DFT results

| crystal | symmetry | case | functional | remark | result |
|---|---|---|---|---|---|
| α-quartz silica | P3₂21, no. 154 | Zr-Al pair (Zr(Si)–Al(Si)), minimum-energy configuration at every charge state | r²SCAN | the pair may not be bound; not checked against measurements | minimum principal component of the elastic dipole tensor, charge state -1, Fermi level at the valence band maximum (positive for expansion) 3.0 eV; intermediate principal value of the elastic dipole tensor (positive = expansive) for charge state -1, Fermi level at the VBM 6.2 eV; most positive principal value of the elastic dipole tensor for charge state -1, Fermi level pinned at the VBM (positive for an expansive defect) 11.8 eV |
| cubic scandium oxide | Ia3̄, no. 206 | Mg-F pair (Mg(Sc)–F(O)), minimum-energy configuration at every charge state | HSE06 | not checked against measurements | minimum principal component of the elastic dipole tensor for q = 0 (positive = expansive) -2.0 eV; intermediate eigenvalue of the elastic dipole tensor in charge state 0 (positive for lattice expansion) -0.9 eV; largest principal value of the elastic dipole tensor in charge state 0 (positive for lattice expansion) -0.2 eV |
| gallium nitride | - | vacancy-Ca pair (V(N)–Ca(Ga)), minimum-energy configuration at every charge state | HSE06 | not checked against measurements | minimum principal component of the elastic dipole tensor for q = 0 (positive = expansive) 5.4 eV; intermediate eigenvalue of the elastic dipole tensor in charge state 0 (positive for lattice expansion) 7.5 eV; largest principal value of the elastic dipole tensor in charge state 0 (positive for lattice expansion) 12.7 eV |
| silicon | - | Cl-Bi pair (Clᵢ–Bi(Si)), minimum-energy configuration at every charge state | DD-r2SCAN | - | minimum principal component of the elastic dipole tensor for q = 0 (positive = expansive) 15.5 eV; intermediate eigenvalue of the elastic dipole tensor in charge state 0 (positive for lattice expansion) 15.7 eV; largest principal value of the elastic dipole tensor in charge state 0 (positive for lattice expansion) 30.1 eV |
| beta-gallium oxide | - | Ga-Ca pair (Gaᵢ–Ca(Ga)), minimum-energy configuration at every charge state | r²SCAN | not checked against measurements | minimum principal component of the elastic dipole tensor, charge state +2, Fermi level at the valence band maximum (positive for expansion) 14.6 eV; intermediate principal value of the elastic dipole tensor (positive = expansive) for charge state +2, Fermi level at the VBM 17.3 eV; most positive principal value of the elastic dipole tensor for charge state +2, Fermi level pinned at the VBM (positive for an expansive defect) 32.0 eV |
| indium phosphide | - | Sn-P pair (Sn(In)–P(In)), minimum-energy configuration at every charge state | HSE06 | - | minimum principal component of the elastic dipole tensor, charge state +1, Fermi level at the valence band maximum (positive for expansion) -7.8 eV; intermediate principal value of the elastic dipole tensor (positive = expansive) for charge state +1, Fermi level at the VBM -7.6 eV; most positive principal value of the elastic dipole tensor for charge state +1, Fermi level pinned at the VBM (positive for an expansive defect) 2.3 eV |
| wurtzite AlN | P63mc | Ca on Al's site next to Ti on Al's site, in its lowest form at each charge | r²SCAN | not checked against measurements | minimum principal component of the elastic dipole tensor for q = 0 (positive = expansive) 14.0 eV; intermediate eigenvalue of the elastic dipole tensor in charge state 0 (positive for lattice expansion) 22.2 eV; largest principal value of the elastic dipole tensor in charge state 0 (positive for lattice expansion) 23.0 eV |
| gallium arsenide | - | Zr dopant on a Ga site, minimum-energy configuration at every charge state | HSE06 | - | minimum principal component of the elastic dipole tensor for q = 0 (positive = expansive) 5.4 eV; intermediate eigenvalue of the elastic dipole tensor in charge state 0 (positive for lattice expansion) 5.4 eV; largest principal value of the elastic dipole tensor in charge state 0 (positive for lattice expansion) 7.7 eV |
| monoclinic zirconia | P2₁/c, no. 14 | C-Al pair (C(O)–Al(Zr)), minimum-energy configuration at every charge state | DD-r2SCAN | not checked against measurements | minimum principal component of the elastic dipole tensor, charge state +1, Fermi level at the valence band maximum (positive for expansion) -8.6 eV; intermediate principal value of the elastic dipole tensor (positive = expansive) for charge state +1, Fermi level at the VBM -3.1 eV; most positive principal value of the elastic dipole tensor for charge state +1, Fermi level pinned at the VBM (positive for an expansive defect) 8.2 eV |
| 4H-silicon carbide | - | F-vacancy pair (Fᵢ–V(Si)), minimum-energy configuration at every charge state | r²SCAN | the spin is unsure; not checked against measurements | minimum principal component of the elastic dipole tensor for q = 0 (positive = expansive) 8.8 eV; intermediate eigenvalue of the elastic dipole tensor in charge state 0 (positive for lattice expansion) 8.8 eV; largest principal value of the elastic dipole tensor in charge state 0 (positive for lattice expansion) 12.9 eV |
| monoclinic hafnium oxide | P2₁/c, no. 14 | Cu-Al pair (Cuᵢ–Al(Hf)), minimum-energy configuration at every charge state | HSE06 | the supercell may bias an open shell's anisotropy; not checked against measurements | minimum principal component of the elastic dipole tensor, charge state +1, Fermi level at the valence band maximum (positive for expansion) -7.0 eV; intermediate principal value of the elastic dipole tensor (positive = expansive) for charge state +1, Fermi level at the VBM 2.9 eV; most positive principal value of the elastic dipole tensor for charge state +1, Fermi level pinned at the VBM (positive for an expansive defect) 4.4 eV |
| rutile SnO2 | P42/mnm | Co on Sn's site, in its lowest form at each charge | r²SCAN | the spin is unsure; the supercell may bias an open shell's anisotropy; not checked against measurements | minimum principal component of the elastic dipole tensor, charge state +1, Fermi level at the valence band maximum (positive for expansion) -15.6 eV; intermediate principal value of the elastic dipole tensor (positive = expansive) for charge state +1, Fermi level at the VBM -14.5 eV; most positive principal value of the elastic dipole tensor for charge state +1, Fermi level pinned at the VBM (positive for an expansive defect) -10.5 eV |
| α-Al2O3 | R-3c | C on O's site next to Cl on O's site, in its lowest form at each charge | r²SCAN | the supercell may bias an open shell's anisotropy; not checked against measurements | minimum principal component of the elastic dipole tensor for q = 0 (positive = expansive) 20.3 eV; intermediate eigenvalue of the elastic dipole tensor in charge state 0 (positive for lattice expansion) 28.9 eV; largest principal value of the elastic dipole tensor in charge state 0 (positive for lattice expansion) 35.5 eV |
| zinc-blende ZnSe | F-43m | P on Se's site, in its lowest form at each charge | r²SCAN | not checked against measurements | minimum principal component of the elastic dipole tensor, charge state +1, Fermi level at the valence band maximum (positive for expansion) 1.4 eV; intermediate principal value of the elastic dipole tensor (positive = expansive) for charge state +1, Fermi level at the VBM 7.1 eV; most positive principal value of the elastic dipole tensor for charge state +1, Fermi level pinned at the VBM (positive for an expansive defect) 10.0 eV |
| Si2N2O | Cmc21 | interstitial Sb, in the lowest form on its migration path | PBEsol | a rival form or path lies close; not checked against measurements | minimum principal component of the elastic dipole tensor, charge state -1, Fermi level at the valence band maximum (positive for expansion) 8.4 eV; intermediate principal value of the elastic dipole tensor (positive = expansive) for charge state -1, Fermi level at the VBM 12.6 eV; most positive principal value of the elastic dipole tensor for charge state -1, Fermi level pinned at the VBM (positive for an expansive defect) 29.7 eV |
| gallium phosphide | - | Re dopant on a Ga site, minimum-energy configuration at every charge state | DD-r2SCAN | not checked against measurements | minimum principal component of the elastic dipole tensor, charge state -1, Fermi level at the valence band maximum (positive for expansion) -2.2 eV; intermediate principal value of the elastic dipole tensor (positive = expansive) for charge state -1, Fermi level at the VBM -2.2 eV; most positive principal value of the elastic dipole tensor for charge state -1, Fermi level pinned at the VBM (positive for an expansive defect) 1.7 eV |